DFT results

* Si substitution for Al at the coincidence-lattice interface between RhAl(110) and O-terminated α-quartz SiO2(0001), area per solute 1.25 nm², supercell with 10:6 surface cells, rotation angle 0°, in-plane strains in SiO2 of 0.9% and -1.1%: r2SCAN (remark: not checked against measurements; an idealized interface, with no sites tried inside the SiO2; the partner has distorted; the conductor would break within itself first; the fracture surfaces are metastable; the bare oxygen-rich face may have a lower form) E_seg^FS, substitutional solute from bulk RhAl to the RhAl fracture surface (negative = bound) -2.17 eV